Calculated properties

We ran r²SCAN+rVV10//rev-vdW-DF2 on the reaction 2 RuCp2(g) + 9 SiH2Cl2(g) → Ru2Si3(s) + 4 CpH(g) + 6 SiHCl3(g) + 4 H2(g) (remark: this method missed its lab check, putting depositions too far uphill) and found that its electronic reaction energy is -3.60 eV, its reaction free energy with each gas at 1 bar (200 °C) is -5.18 eV, its reaction free energy with each gas at 1 bar (300 °C) is -5.51 eV and its reaction free energy with each gas at 1 bar (400 °C) is -5.84 eV.
When a single Al self-diffusion hop by the vacancy mechanism in Al3 Zr1 (space group No. 221) (hop length 2.89 Å, hop vector (0.5, 0.5, 0) in units of the lattice vectors a, b, c) is calculated with LAK + a wind-force scattering model (remark: the same calculation in r2SCAN missed its lab check; its sign is often wrong in transition metals), the electron-wind coefficient K, the wind's effective charge times the resistivity (negative if pushed along the electron flow) (current along the jump) is -47 μΩ cm.